According to GFN1-xTB (tight binding), body-centered cubic columbium (-1.5% [001] uniaxial strain) has a ΔE vs. the undeformed cell of 0.884 meV/atom and a uniaxial stress σ (positive in tension) of -1.329 GPa. According to MACE-MPA-0+D3(BJ) (machine-learned potential), rhombohedral barium carbonate (BaCO<sub>3</sub>) in R3m (-0.5% isotropic strain within the (0001) plane) has a ΔE vs. the undeformed cell of 0.262 meV/atom and a mean biaxial stress (tension positive) of -0.543 GPa. At the HSE06 hybrid DFT level, AgCuF6 in R-3 (+2.4% biaxial strain in the (11-20) plane) (remark: doubtful: two programs disagree under PBEsol) shows a ΔE vs. the undeformed cell of 4.638 meV/atom. At the DFT (PBEsol) level, Zn2GaAl3O8 in R-3m (-1.2% biaxial strain in the (0001) plane) shows a ΔE vs. the undeformed cell of 3.621 meV/atom and a mean biaxial stress (tension positive) of -5.066 GPa. At the DFT (PBEsol) level, rhombohedral Al<sub>4</sub>InN<sub>2</sub>P<sub>3</sub> in R3m (+3% isotropic strain within the (10-10) plane) shows a ΔE vs. the undeformed cell of 17.60 meV/atom and a mean biaxial stress (tension positive) of 5.412 GPa. According to r2SCAN meta-GGA, CaSr3S4 in P4/mmm (+3% biaxial strain in the (100) plane, other dimensions held) has a ΔE vs. the undeformed cell of 18.26 meV/atom and a mean biaxial stress (tension positive) of 3.427 GPa. At the r2SCAN meta-GGA level, CsMg4PAs2 in P4/mmm (+2% biaxial strain in the (100) plane) shows a ΔE vs. the undeformed cell of 4.617 meV/atom and a mean biaxial stress (tension positive) of 1.352 GPa. According to DFT (PBEsol), trigonal ordered Sc<sub>0.25</sub>Al<sub>0.75</sub>N in P3m1 (-3% isotropic strain within the (0001) plane) has a ΔE vs. the undeformed cell of 23.96 meV/atom and a mean biaxial stress (tension positive) of -11.81 GPa. At the DFT (PBEsol) level, monoclinic CdLiNaO<sub>2</sub> in C2/m (+2.25% isotropic strain within the (001) plane) shows a ΔE vs. the undeformed cell of 4.759 meV/atom and a mean biaxial stress (tension positive) of 2.520 GPa. At the DFT (PBEsol) level, delafossite CuScO<sub>2</sub> in R-3m (-2.4% [0001] uniaxial strain) shows a ΔE vs. the undeformed cell of 7.184 meV/atom and a uniaxial stress σ (positive in tension) of -7.382 GPa. At the SevenNet-0 (machine-learned potential) level, rhombohedral Cu<sub>5</sub>Ge in R32 (+0.8% isotropic strain within the (0001) plane) shows a ΔE vs. the undeformed cell of 0.720 meV/atom and a mean biaxial stress (tension positive) of 1.175 GPa. At the PET-OMat-S (machine-learned potential) level, FeB-type manganese monoboride in Pnma (+2% isotropic strain within the (100) plane) shows a ΔE vs. the undeformed cell of 11.23 meV/atom and a mean biaxial stress (tension positive) of 10.71 GPa. According to r2SCAN+SOC, tetragonal tantalum monophosphide (TaP) in I4<sub>1</sub>md (+1.6% isotropic strain within the (001) plane) has a ΔE vs. the undeformed cell of 10.10 meV/atom and a mean biaxial stress (tension positive) of 6.375 GPa. According to SevenNet-l3i5 (machine-learned potential), tetragonal AlPdCaSi<sub>2</sub> in I-4m2 (+2.4% isotropic strain within the (100) plane) has a ΔE vs. the undeformed cell of 9.502 meV/atom and a mean biaxial stress (tension positive) of 3.442 GPa. At the PET-OMat-S (machine-learned potential) level, cubic FeVSb in F-43m (+1.5% [001] uniaxial strain) shows a ΔE vs. the undeformed cell of 2.572 meV/atom and a uniaxial stress σ (positive in tension) of 3.401 GPa. According to CHGNet 0.3.0 (machine-learned potential), AlB3P4 in Cm (+1.6% biaxial strain in the (010) plane) has a ΔE vs. the undeformed cell of 3.504 meV/atom and a mean biaxial stress (tension positive) of 2.707 GPa.